a HfRu(110) (Pm-3m)/Ba2ZnAs2(010) (Ibam) junction was studied in r²SCAN+rVV10, where its shortest nearest-neighbour distance across the interface equals 2.64 angstrom and its interface dipole equals 2.58 eV.

Within r²SCAN+rVV10 with HSE06 band edges, the interface between Ir(111) and YVO4(100) (zircon structure) is found to have an n-type barrier height of 0.863 eV.

ZrS3 monolayer supported on Td-MoTe2 was studied in r²SCAN+rVV10, where its work of adhesion W_adh for rigid separation equals 0.275 J m⁻², its vertical separation d_z at the interface equals 3.37 angstrom, its contact work function equals 4.70 eV and its vacuum-level shift ΔE_vac upon sheet adsorption equals 0.162 eV.

Within r²SCAN+rVV10, a Ru7B3(0001) (P6_3mc)/Cu2HgSiS4(010) (Pmn2_1) junction is found to have a shortest nearest-neighbour distance across the interface of 2.25 angstrom and an interface dipole of -0.150 eV.

Within r²SCAN+rVV10, an YSi2(11-20) (P6/mmm)/InGaSb2(100) (P-4m2) [zincblende (110)] junction, coincidence cell 3 is found to have a shortest nearest-neighbour distance across the interface of 2.73 angstrom and an interface dipole of -0.513 eV.

1L-YOI/1L-Cu2WS4 was studied in HSE06 with r²SCAN's spin-orbit shift, where its theoretical E_g(bottom layer) equals 2.48 eV and its theoretical E_g(top layer) equals 4.44 eV.

Within r²SCAN+rVV10 with HSE06 band edges, a ZnAl2Te4(100) (I-4)/GaAs(110) (F-43m) stack is found to have a ΔE_v (film relative to the substrate) of -0.899 eV and a ΔE_c (film relative to the substrate) of -0.00853 eV.

a PrSF(001) (P4/nmm)/Rh2S3(100) (Pbcn) stack was studied in r²SCAN+rVV10 with HSE06 band edges (remark: 4f levels left out), where its ΔE_v (film relative to the substrate) equals -1.38 eV and its ΔE_c (film relative to the substrate) equals -0.452 eV.

the interface between V(110) and Y2SiO5(001) (X2 oxyorthosilicate structure) was studied in r²SCAN+rVV10 with HSE06 band edges, where its n-type barrier height equals 2.13 eV.

Within DFT (PBEsol), Pt2PdSc4 [I4/mmm] is found to have a modulus of rigidity (G) of 38 GPa and a Young's modulus of 103 GPa.

In0.4375Ga0.5625As/InP on AlP0.1875Sb0.8125(001) was studied in HSE06 + spin-orbit coupling, where its ΔE_c (second layer relative to the first layer) equals 0.378 eV, its ΔE_v (first layer relative to the second layer) equals 0.424 eV, its theoretical E_g(first layer) equals 0.306 eV and its theoretical E_g(second layer) equals 1.11 eV.

Within r²SCAN+rVV10 with HSE06 band edges, P42/mnm MgF2(110) on P3121 BaZnO2(10-10) is found to have a ΔE_v (film relative to the substrate) of -3.52 eV and a ΔE_c (film relative to the substrate) of 2.13 eV.

Within r²SCAN+rVV10, a HfIr3(111) (Pm-3m)/MoS2(0001) (R3m) junction is found to have a shortest nearest-neighbour distance across the interface of 2.32 angstrom and an interface dipole of 0.168 eV.

a SrSnO3(010) (Pnma)/RuS2(100) (Pa-3) junction was studied in r²SCAN+rVV10, where its interfacial work of separation equals 1.41 J m⁻², its shortest nearest-neighbour distance across the interface equals 2.49 angstrom and its interface dipole equals 0.138 eV.

Nb(110) (Im-3m)/GaS(0001) (P6_3/mmc) was studied in r²SCAN+rVV10 with HSE06 band edges (remark: this method failed a lab check: a barrier's change between two metals on one substrate), where its n-type barrier height equals 1.26 eV and its p-type barrier height equals 1.01 eV.

1L-Mo0.25W0.75Te2/1L-WTe2 was studied in r²SCAN+rVV10, where its interlayer binding energy equals 17.2 meV/Å², its interfacial distance equals 3.90 angstrom and its interface dipole equals 0.0168 eV.

ZrNi3(10-11) (P6_3/mmc)/B6As(01-12) (R-3m) was studied in r²SCAN+rVV10 with HSE06 band edges (remark: this method failed a lab check: a barrier's change between two metals on one substrate), where its n-type barrier height equals 1.47 eV and its p-type barrier height equals 1.92 eV.

Within r²SCAN+rVV10, a BeAl2O4(101) (Pnma)/WSe2(0001) (P6_3/mmc) junction is found to have an interfacial work of separation of 0.421 J m⁻², a shortest nearest-neighbour distance across the interface of 2.36 angstrom and an interface dipole of 0.263 eV.

a FePt(100) (P4/mmm)/CuAlO2(10-10) (P6_3/mmc) junction was studied in r²SCAN+rVV10, where its shortest nearest-neighbour distance across the interface equals 2.26 angstrom and its interface dipole equals -0.276 eV.

Within r²SCAN+rVV10, a TlInSe2(100) (I4/mcm)/CdS(10-10) (P6_3mc) junction is found to have an interfacial work of separation of 0.356 J m⁻², a shortest nearest-neighbour distance across the interface of 2.72 angstrom and an interface dipole of -0.218 eV.

Within r²SCAN+rVV10 with HSE06 band edges, Fdd2 Ba3P4(010) on Fm-3m BaO(100) is found to have a ΔE_v (film relative to the substrate) of 1.35 eV and a ΔE_c (film relative to the substrate) of -0.809 eV.

a Mo3Te4(01-12) (R-3)/TiAl3(101) (I4/mmm) junction, coincidence cell 3 was studied in r²SCAN+rVV10, where its interfacial work of separation equals 1.71 J m⁻², its shortest nearest-neighbour distance across the interface equals 2.58 angstrom and its Φ(film) − Φ(substrate) equals 0.785 eV.

a V2B3(111) (Cmcm)/Ba2ZrS4(101) (I4/mmm) junction was studied in r²SCAN+rVV10 (remark: this method failed a lab check: work of separation), where its interfacial work of separation equals 1.83 J m⁻².

Within r²SCAN+rVV10, P63/mmc Pm(0001) on Fm-3m BaF2(111) (remark: this method failed a lab check: work of separation) is found to have an interfacial work of separation of 0.624 J m⁻².